Calculated properties

crystal & space group & case & functional & remark & lattice thermal conductivity along the least conductive direction at 300 K (BTE, r2SCAN+U) [W/mK] & lattice thermal conductivity anisotropy κ_max/κ_min at 300 K (r2SCAN+U, BTE) \\
\hline
Mg4NiO5 & R-3m & temperature: 300 & Boltzmann equation in r2SCAN+U & without scattering by spins & 13.05 & 1.91 \\